First-principles data

With r2SCAN meta-GGA, we obtain for carbon incorporated on the nitrogen sublattice in GaAlNAs (space group Pmm2, #25) (substituted fraction x = 1/8) (remark: doubtful: the average over energy may be far from the value at the Fermi level itself, and can even change the other way) a density of states N(E) averaged over approximately EF ± 0.4 eV of 0.142 states/eV per atom.
With DFT (PBEsol), we obtain for a (001) film of YSb (≈9-Å-thick layer) an electron work function of 3.99 eV.
With DFT-LDA, we obtain for the (010) Bi₂Sb₂Te₅Se surface (space group Cm, #8) (thickness t = 6.4 Å) an electron affinity of 4.54 eV.
Calculations on the (110) NbRh surface (space group P4/mmm, #123) (thickness t = 8.0 Å) with optB88-vdW yield an electron work function of 4.58 eV.
Calculations on the (10-10) ScInGa₂O₆ surface (space group P-3m1, #164) (thickness t = 8.6 Å) with DFT (PBE) (remark: doubtful: it includes the strain energy of another functional's geometry) yield a surface energy of 0.84 J m⁻².
With r²SCAN+rVV10, we obtain for the (001) AlSc₂N₃ surface (space group I4/mmm, #139) (thickness t = 19.6 Å) an ionisation energy of 3.22 eV.
Calculations on a sheet of ScGaS₃ (space group P3m1, #156) (layer count 3) with PBE+D3(BJ) (remark: doubtful) yield an electron work function of 7.14 eV.
Calculations on a neutral oxygen-site vacancy (site 1 of 8) in HfZrTi₂O₈ (space group Pm, #6) (simulation box of 24 atoms) with DFT (PBE) yield a computed largest eigenvalue gap in the neighborhood of the Fermi level of 2.576 eV and a computed gap between the highest occupied and lowest unoccupied levels of 0.197 eV.
With HSE06 hybrid DFT, we obtain for a sheet of MnBi₂Se₂Te₂ (space group R-3m, #166) (layer count 2) an electron affinity of 4.24 eV.
With DFT (PBEsol), we obtain for tin incorporated on the germanium sublattice in 312 MAX phase Ti₃C₂Ge (Sn doping level: 25%) a density of states N(E) averaged over approximately EF ± 0.4 eV of 0.308 states/eV per atom.
With WC, we obtain for the (010) PbCd₄S₅ surface (space group C2/m, #12) (thickness t = 3.9 Å) a surface energy of 0.49 J m⁻².
With DFT-LDA, we obtain for a (11-20) film of BAlN₂ (about 9 Å thick, orientation given in the ordered crystal's axes, with antimony in place of the outermost aluminum) a computed lowest direct bandgap of 3.160 eV.
Calculations on the (100) GaAl₅As₆ surface (space group C2/m, #12) (thickness t = 6.7 Å) with SevenNet-0 (machine-learned potential) yield a surface energy of 0.31 J m⁻².
With WC, we obtain for the (100) surface of rutile WO2 (space group P42/mnm) (15.0 Å film) a computed bandgap of 0.00 eV.
Calculations on the (11-20) Zn₂AsI surface (space group P3m1, #156) (thickness t = 4.2 Å) with DFT (PBEsol) yield a ⟨dNN⟩ of 2.415 angstrom, a slab thickness between the outermost nuclei of 2.960 angstrom and a shortest interatomic distance of 2.338 angstrom.
Calculations on the (100) CoNiCu surface (space group C2/m, #12) (thickness t = 6.1 Å) with DFT (PBEsol) yield a density of states N(E) averaged over approximately EF ± 0.2 eV of 1.486 states/eV per atom, an electron spin polarization in an energy window around EF of -77.53 % and a largest single-site spin moment (m_max) of 1.832 μ_B.
With DFT-LDA, we obtain for a neutral molybdenum antisite on the tellurium site (next to 3 Mo) in TiMoS₂Te₂ (space group P3m1, #156) (24 atoms per supercell, pure elements as reference) (remark: doubtful: it includes the strain energy of another functional's geometry) a formation enthalpy of 4.54 eV.
With DFT (PBEsol), we obtain for the (100) Ga₂NP surface (space group Pmn2₁, #31) (thickness t = 5.2 Å) an ionisation energy of 5.63 eV.
Calculations on a neutral Cd-on-Mg antisite (site 2 of 3) in Mg6CdZnO8 (space group P4/mmm) (32-atom cell) with PBE0@PBE yield a computed largest eigenvalue gap in the neighborhood of the Fermi level of 3.298 eV and a computed gap between the highest occupied and lowest unoccupied levels of 3.298 eV.
With DFT-LDA, we obtain for the (11-20) TaNbN₂ surface (space group P-6m2, #187) (thickness t = 7.4 Å) an electron work function of 4.10 eV.
Calculations on CrFeAs (space group P4/nmm, #129) with AM05 (remark: doubtful) yield a formation energy of -0.15 eV per atom.
Measurements on Al2O3 (phase not stated) find a mean surface energy of 0.905 J/m² (polycrystal). With DFT-LDA, we obtain for the (11-20) Al₂O₃ surface (space group R3m, #160) (thickness t = 4.5 Å) (remark: doubtful: it includes the strain energy of another functional's geometry) a surface energy of 1.91 J m⁻².
Measurements on HgTe (F-43m) find an ionisation energy of 5.5 eV (photoelectric threshold). With HSE06@PBE, we obtain for the (10-10) HgTe surface (space group P3₂21, #154) (thickness t = 5.5 Å) an ionisation energy of 4.76 eV.
With DFT (PBE), we obtain for Sr₂SbVO₆ (space group Pm, #6) an electron spin polarization in an energy window around EF of 69.48 % and a largest single-site spin moment (m_max) of 0.684 μ_B.